First-principles data

Formula, Symmetry, System, expt., Method, Remark, Result
1T-titanium diselenide, No. 164, "rhenium replacing titanium, 25% Re substitution", -, rVV10, -, density of states N(E) averaged over approximately EF ± 0.4 eV 0.590 states/eV per atom
GST124, No. 166, -, "a = 4.24, c = 41.125 Å (stable, layered)", PBEsol, -, unit-cell parameter a 4.252 Å; c-axis lattice parameter 38.72 Å
NiAs-type PtSn, No. 194, "manganese replacing platinum, 12.5% Mn substitution", -, r2SCAN, -, "unit-cell parameter a 4.159 Å; c-axis lattice parameter 5.455 Å; ⟨dNN⟩ (dopant site, 8-fold coordination) 2.770 Å; per-atom volume change ΔV/V0 0.639 %"
ScGa3Al2N6, No. 146, "neutral interstitial gallium, 48-atom supercell", -, PBEsol, "doubtful: the moment doesn't fit the electron count, so bands are partly filled on this k-mesh", total magnetic moment per cell 0.703 Bohr magnetons; largest local magnetic moment (spin contribution) 0.042 Bohr magnetons
(001)-oriented NiPS surface, No. 14, film 10.9 angstroms in thickness, -, HSE06, -, density of states N(E) averaged over approximately EF ± 0.2 eV 0.324 states/eV per atom
MgZnGaAl2, I4mm, "Hg substituting for Al, 1 in 10", -, HSE06, -, density of states N(E) averaged over approximately EF ± 0.4 eV 0.208 states/eV per atom
K5HBr4, No. 139, "rubidium replacing potassium (next to 6 Br), 1 in every 15 substituted", -, LAK, doubtful: it includes the strain energy of another functional's geometry, energy of substitution 0.08 eV
Rb2LiCrI6, P-3m1, "(10-10) surface, 20.5 Å film", -, PET-OMat-S (machine-learned potential), -, E_surf 0.04 J/m²
(110)-oriented Ta4Ru surface, No. 87, film 5.1 angstroms in thickness, -, rev-vdW-DF2, -, density of states N(E) averaged over approximately EF ± 0.2 eV 1.669 states/eV per atom
chalcopyrite silver gallium selenide, No. 122, "mercury replacing silver, 25% Hg substitution", "undoped AgGaSe2 (chalcopyrite, I-42d): band gap = 1.83 eV (300 K)", HSE06, -, theoretical largest spacing between adjacent energy levels near the Fermi level 0.738 eV; theoretical energy of the lowest unoccupied state relative to the highest occupied state 0.000 eV
(11-20)-oriented HfZrO surface, No. 156, film 4.8 angstroms in thickness, -, WC, doubtful: it includes the strain energy of another functional's geometry, E_surf 2.12 J/m²
Ge7S2SeTe4, No. 8, "neutral interstitial tellurium, 42-atom cell, chemical potentials of the pure elements", -, HSE06, doubtful: it includes the strain energy of another functional's geometry, E_form 2.67 eV
beta-CsBiS2, P21/c, "Sn substituting for Bi, 1 in 8", -, PBEsol, -, "⟨dNN⟩ (dopant site, 5-fold coordination) 2.546 Å; per-atom volume change ΔV/V0 0.957 %"
(11-20)-oriented Co3PdNi2 surface, No. 156, film 5.1 angstroms in thickness, -, r²SCAN+rVV10, -, density of states N(E) averaged over approximately EF ± 0.2 eV 0.878 states/eV per atom; spin polarization around the Fermi energy -60.55 %; largest local magnetic moment (spin contribution) 2.151 Bohr magnetons
(10-10)-oriented AuNiBi2 surface, No. 164, film 7.5 angstroms in thickness, -, PBEsol, -, work function 4.31 eV
MgScAu2Si2, No. 38, "tin replacing silicon, 1 in every 8 substituted", -, HSE06, -, density of states N(E) averaged over approximately EF ± 0.4 eV 0.250 states/eV per atom
LaPdP, No. 194, -, "a = 4.269, c = 7.909 Å (Ni2In type)", r2SCAN, -, unit-cell parameter a 4.280 Å
Nb4CoRh3, No. 42, -, -, HSE06, doubtful: it includes the strain energy of another functional's geometry, E_f -0.31 eV per atom
SrMgAu2Ge2, C2/m, "In substituting for Au, 1 in 8", -, HSE03, -, density of states N(E) averaged over approximately EF ± 0.4 eV 0.351 states/eV per atom
(100)-oriented FePt8 surface, No. 139, film 8.3 angstroms in thickness, -, HSE06, -, work function 5.02 eV
Fe5CoPdPt3, Pmm2, -, -, PBEsol+DMFT, -, largest paramagnetic-state d-shell local moment at long times 2.735 Bohr magnetons; largest instantaneous d-electron local moment 2.903 Bohr magnetons
Rb2PdF6, Fm-3m, "(111) surface, 14.8 Å film", -, PBEsol, -, theoretical lowest direct band-gap energy E_dir 2.320 eV
PbSnSe2, No. 160, "free-standing 2D crystal, 1L", -, LDA, doubtful, VBM depth below vacuum 5.89 eV
Na2Pd3O4, Immm, "Ga substituting for Pd (site 2 of 2), 1 in 12", -, GAM, "doubtful: the moment doesn't fit the electron count, so bands are partly filled on this k-mesh", total magnetic moment per cell 0.572 Bohr magnetons; largest local magnetic moment (spin contribution) 0.106 Bohr magnetons
CaHf3N4, No. 194, "neutral calcium vacancy, 48-atom supercell", -, r2SCAN, -, density of states N(E) averaged over approximately EF ± 0.4 eV 0.202 states/eV per atom
ScSiSe3, -, free-standing 2D crystal, -, PBEsol, -, VBM depth below vacuum 6.09 eV
(100)-oriented WRu3 surface, No. 139, film 7.6 angstroms in thickness, -, r2SCAN, -, work function 4.71 eV
(101)-oriented LaNi4Si2 surface, No. 140, film 5.1 angstroms in thickness, -, PBEsol, -, E_surf 1.63 J/m²
D022 titanium trialuminide, No. 139, "cobalt replacing aluminum (site 1 of 2), 1 in every 27 substituted", -, r2SCAN, -, density of states N(E) averaged over approximately EF ± 0.4 eV 0.487 states/eV per atom; spin polarization around the Fermi energy -2.83 %; total magnetic moment per cell 3.013 Bohr magnetons; largest local magnetic moment (spin contribution) 2.067 Bohr magnetons
RuCoGaGe, F-43m, "Sn substituting for Ga, 1 in 8", -, SevenNet-l3i5 (machine-learned potential), -, energy of substitution 1.14 eV
SrHfV2O8, No. 164, -, -, r2SCAN, -, unit-cell parameter a 5.598 Å; c-axis lattice parameter 6.880 Å
Sr5Ga5Bi, No. 187, -, -, SG4, -, density of states N(E) averaged over approximately EF ± 0.4 eV 0.341 states/eV per atom